Computed values

Within r2SCAN+rVV10, the etch step *W + *OH + HBr(g) → *W-Br + H2O(g) (HBr turning OH into H2O; once the site has reacted with 1 HBr) on uncovered monoclinic WO3 (001) (1.08 nm² surface cell) is found to have a d(W–Br) of the new bond in the product of 2.58 Å.